Simulation summary

Task: estimate the DFT (LDA) result for PbSnRh (#46) (remark: doubtful: it includes the strain energy of another functional's geometry).
Answer: alloy formation enthalpy from the I4/mcm parent compounds RhSn2 and RhPb2 16.98 meV/atom

Q: What does DFT (LDA) give for PbSn3Rh2 (#42) (remark: doubtful: it includes the strain energy of another functional's geometry)?
A: The alloy formation enthalpy from the I4/mcm parent compounds RhSn2 and RhPb2 is 13.33 meV/atom.